compound & symmetry & case & method & remark & result \\
\hline
Sb$_{2}$Se$_{3}$ & - & sheet, bilayer, 180° twist, Se on top of Se & PBE0@PBE & - & electron affinity 4.43 eV \\
MoWGe$_{2}$Si$_{2}$ & P4mm, no. 99 & superlattice with a 1 + 1 repeat & TPSS & - & D(E) averaged from about 0.4 eV below to about 0.4 eV above E$_{F}$ 0.191 states/eV per atom \\
TiCrN2 & P4/mmm & - & PET-OMat-S (machine-learned potential) & - & bulk modulus K 214 GPa \\
α-Zr & - & - & PBEsol+SOC & - & D(E) averaged from about 0.4 eV below to about 0.4 eV above E$_{F}$ 1.131 states/eV per atom \\
Hg$_{2}$SiGeN$_{4}$ & P3m1, no. 156 & superlattice with a 1 + 1 repeat & PBEsol & doubtful & D(E) averaged from about 0.4 eV below to about 0.4 eV above E$_{F}$ 0.127 states/eV per atom \\
AlGaN2 & Pmc21 & 3 + 3 superlattice & PBE & - & average distance from Al to its 4 nearest neighbors 1.914 angstrom \\
Sc$_{2}$Ag$_{4}$MgAl & P4/nmm, no. 129 & superlattice with a 2 + 2 repeat & LDA (VWN) & - & D(E) averaged from about 0.4 eV below to about 0.4 eV above E$_{F}$ 0.518 states/eV per atom \\
GaBP$_{2}$ & P3m1, no. 156 & - & PBEsol & - & unit-cell parameter a 3.488 angstrom; unit cell dimension c 5.907 angstrom; mass density 3.801 g/cm3; mean nearest-neighbour distance 2.074 angstrom; average distance from Ga to its 4 nearest neighbors 2.268 angstrom \\
MgCdO$_{2}$ & Cm, no. 8 & - & MACE-MPA-0 (machine-learned potential) & - & cell volume per atom 14.4 Å³/atom \\
ZnCdC$_{2}$O$_{6}$ & R32, no. 155 & superlattice with a 2 + 2 repeat & PBEsol & - & formation energy per atom -1.45 eV per atom \\
ScVSiGe & P2$_{1}$, no. 4 & superlattice with a 2 + 2 repeat & PBE & - & average distance from Ge to its 9 nearest neighbors 2.680 angstrom; average distance from Si to its 9 nearest neighbors 2.630 angstrom \\
TaWMo$_{4}$ & Cmme, no. 67 & superlattice with a 2 + 2 repeat & r2SCAN & - & cell volume per atom 16.0 Å³/atom \\
InGaSeTe & - & sheet, two layers, turned 180°, Te over a hollow & r²SCAN+D3(BJ) & doubtful & ionization potential (IP) 5.89 eV \\
ZnHg$_{2}$STe$_{2}$ & P3m1, no. 156 & - & Stillinger-Weber (force field) & - & bulk modulus K 53 GPa \\
Ti$_{2}$Mo$_{2}$CN & Imm2, no. 44 & - & AM05 & - & D(E) averaged from about 0.4 eV below to about 0.4 eV above E$_{F}$ 0.722 states/eV per atom \\
SnSiGe & Pmna, no. 53 & superlattice with a 2 + 2 repeat & PBE & - & cell volume per atom 26.2 Å³/atom \\
AgPb & P4/mmm, no. 123 & superlattice with a 1 + 1 repeat & PBEsol & - & D(E) averaged from about 0.4 eV below to about 0.4 eV above E$_{F}$ 0.350 states/eV per atom; orientationally averaged unscreened plasma frequency 7.622 eV; in-plane Drude plasma frequency 7.577 eV; Drude plasma energy ħω_p along the c axis 7.714 eV; direction-averaged ρλ 10.86 10⁻¹⁶ Ω m²; in-plane ρλ product 11.06 10⁻¹⁶ Ω m² \\
TaS2 & - & sheet & MACE-MPA-0 (machine-learned potential) & doubtful: it includes the strain energy of another functional's geometry & formation energy per atom -1.05 eV per atom \\
Zn2TeS & Cm & - & SevenNet-l3i5 (machine-learned potential) & - & cell volume per atom 24.9 Å³/atom \\
Fe$_{2}$NiPt & Pmmm, no. 47 & - & PBEsol & - & mass density 12.47 g/cm3; mean nearest-neighbour distance 2.481 angstrom; unit-cell parameter a 2.613 angstrom; b-axis lattice constant 3.614 angstrom; unit cell dimension c 5.151 angstrom; average distance from Ni to its 12 nearest neighbors 2.554 angstrom \\
HfTiPdZn & P4mm, no. 99 & superlattice with a 1 + 1 repeat & PBEsol & - & D(E) averaged from about 0.4 eV below to about 0.4 eV above E$_{F}$ 0.924 states/eV per atom \\
SrBaHfZrO6 & P4mm & 1 + 1 superlattice & r2SCAN & - & formation energy per atom -3.68 eV per atom \\
ZrAsBr & - & sheet, two monolayers in the same orientation, arsenic above bromine & r2SCAN & doubtful & electron affinity 3.51 eV \\
In2Te3 & - & sheet, two layers, parallel, Te over a deeper Te & LDA (VWN) & - & D(E) averaged from about 0.2 eV below to about 0.2 eV above E$_{F}$ 0.387 states/eV per atom \\